Crystal & Space group & Case & measured & Method & Remark & Result \\
\hline
BiPtCuS$_3$ & P2$_1$2$_1$2$_1$ & (001) surface, 12.5 Å film & - & DFT-PBEsol & - & ionization potential 5.07 eV \\
AlRuTa$_8$C$_6$ & P-6m2 & point defect Sc$_{Ta}$ (site 2 of 4), 3.12% Sc & - & DFT-r2SCAN & - & N(E) within ~0.4 eV of E$_F$ 0.319 states/eV per atom \\
CuAgPS$_4$ & I-4 & - & - & DFT (LDA) & - & N(E) within ~0.4 eV of E$_F$ 0.543 states/eV per atom \\
Al$_2$CaTe$_4$ & P4/nbm & (100) surface, 4.0 Å film & - & DFT-r2SCAN & - & ionization potential 5.71 eV \\
NdIr$_2$Ge$_2$ & P4/nmm & - & - & DFT-r2SCAN & doubtful: the cell isn't fully relaxed & net magnetization 0.67 μB/atom \\
Cd2HgSe2Te & P3m1 & (11-20) surface, 8.8 Å film & - & DFT-HSE06 & - & ionization potential 5.88 eV \\
Zn$_2$SiO$_4$ (zinc orthosilicate) & I-42d & point defect Se$_{Zn}$, 1 in 12 & undoped Zn2SiO4 (willemite, R-3): band gap 5.4 eV & HISS & - & calculated largest eigenvalue gap in the neighborhood of the Fermi level 3.803 eV; calculated highest occupied to lowest unoccupied eigenvalue gap 3.803 eV \\
AlSiTe & R-3m & - & - & HISS+SOC & - & calculated minimum direct energy gap 2.218 eV; hole effective mass m$_h$* harmonically averaged over directions 0.319 m0 \\
ZrGeO$_4$ (zirconium orthogermanate) & I4$_1$/a & - & - & B3PW91 & - & calculated largest eigenvalue gap in the neighborhood of the Fermi level 6.094 eV; calculated highest occupied to lowest unoccupied eigenvalue gap 6.094 eV \\
ordered Hf$_{0.5}$Zr$_{0.5}$Ir$_2$Zn & P4/mmm & neutral point defect V$_{Ir}$, 32-atom cell, from the pure elements & - & DFT-r2SCAN & - & formation energy E$_f$ 1.57 eV \\
Ni$_2$Co$_5$ & - & slab cut parallel to the (001) plane, about 11 Å thick ({210} on the underlying cubic axes), with Cu for the outermost Co & - & DFT-PBEsol & - & WF 4.55 eV \\
Zn$_2$Ag$_2$Ba & I4/mmm & (100) surface, 7.1 Å film & - & r²SCAN+SOC & doubtful & N(E) within ~0.2 eV of E$_F$ 0.401 states/eV per atom \\
Nb5Mo4 & P-3m1 & (0001) surface, 8.3 Å film & - & PET-MAD-S 1.6 (machine-learned potential) & - & E$_{surf}$ 2.73 J/m2 \\
MoPt2-type Pt$_2$W & - & point defect Pb$_{W}$, 1 in 9 & - & PET-OMAD-S (machine-learned potential) & - & substitution energy E$_{sub}$ 2.33 eV \\
Pd$_3$V & P6$_3$/mmc & (0001) surface, 8.8 Å film & - & DFT-HSE06 & doubtful: the cells may be in different spin or electronic states, so their differences needn't come from the stated change & N(E) within ~0.2 eV of E$_F$ 0.326 states/eV per atom; spin polarization around the Fermi energy 11.03 %; maximum site-projected spin moment 2.158 Bohr magnetons \\
FeNi$_3$ & P4/nmm & (100) surface, 6.1 Å film & - & DFT-PBEsol & - & E$_{surf}$ 2.76 J/m2 \\
BeZnS2 & Pmc21 & - & - & DFT-PBEsol & - & transverse wave speed c$_T$ in a polycrystalline solid 3.652 km/s; Debye temperature (elastic) 475.0 K \\
Al$_5$MoTi$_2$ & P4/mmm & point defect Hf$_{Ti}$ (site 2 of 2), 1 in 8 & - & DFT-r2SCAN & - & N(E) within ~0.4 eV of E$_F$ 0.610 states/eV per atom \\
GaInCuAgSe$_4$ & I-4 & point defect Cd$_{Cu}$, 1 in 4 & - & SevenNet-l3i5 (machine-learned potential) & - & substitution energy E$_{sub}$ -0.54 eV \\
CdHg3SeTe3 & R3m & Sb substituting for Se, 1 in 4 & - & DFT-HSE06 & - & calculated highest occupied to lowest unoccupied eigenvalue gap 0.000 eV \\
HgSn$_2$Pb$_3$Te$_6$ & Pm & - & - & DFT-r2SCAN & doubtful: the cells may differ in a second way, such as a distortion that only some of them made, so their differences needn't come from the stated change & N(E) within ~0.4 eV of E$_F$ 0.153 states/eV per atom \\
Zn$_4$CdMgO$_6$ & C2/m & (100) surface, 13.0 Å film & - & DFT-r2SCAN & - & mean nearest-neighbor separation 2.125 Å; height difference between the highest and lowest nuclei in the film 11.10 Å; smallest interatomic separation 2.051 Å \\
ordered ZnS$_{0.75}$Te$_{0.25}$ & I-42m & - & - & DFT-HSE06 & - & formation energy per atom -0.82 eV atom⁻¹ \\
Ga$_4$N$_3$As & Cm & (010) surface, 6.7 Å film & - & HSEsol & doubtful: it includes the strain energy of another functional's geometry & E$_{surf}$ 0.66 J/m2 \\
perovskite MoCaO$_3$ & - & point defect Sb$_{Ca}$, 25% Sb & - & OFR2 & - & N(E) within ~0.4 eV of E$_F$ 0.488 states/eV per atom \\
Mg3Bi2 & R-3c & (0001) surface, 11.5 Å film & - & r²SCAN-L & - & ionization potential 5.13 eV \\
InBi$_3$Se$_6$ & P2$_1$/m & - & - & DFT-PBEsol & - & smallest interatomic separation 2.527 Å \\
Mn2Al5Cd7 & C2 & - & - & DFT-PBEsol & - & volume per atom 17.9 Å3/atom \\
ordered Zr$_{0.5}$Ti$_{0.5}$PtSi & R3m & neutral point defect V$_{Pt}$ (next to 4 Si, 3 Ti and 1 Zr), 24-atom cell, from the pure elements & - & MACE-MPA-0 (machine-learned potential) & - & formation energy E$_f$ 3.23 eV \\
ordered SrTa$_{0.5}$Nb$_{0.5}$NO$_2$ & I4 & - & - & TPSS & - & mixing enthalpy with respect to I4cm SrNbNO$_2$ and I4cm SrTaNO$_2$ 1.227 meV per atom \\
Hf$_5$Te$_4$ & I4/m & (101) surface, 10.5 Å film & - & r²SCAN+D3(BJ) & - & E$_{surf}$ 1.45 J/m2 \\
ordered Hg$_{0.5}$Zn$_{0.5}$Te & P1 & neutral point defect Zn$_{i}$, 24-atom cell, from the pure elements & - & PBEsol+D3(BJ) & doubtful: it includes the strain energy of another functional's geometry & formation energy E$_f$ 0.80 eV \\